{"formula": "CsCrUO₆(OH)·H₂O", "sg": "P2₁/c", "xc": "HSE06", "calculated band gap [eV]": 3.9}
{"formula": "Y₆PtTe₃S₂", "sg": "C2/m", "xc": "HSE06", "calculated band gap [eV]": 0.0}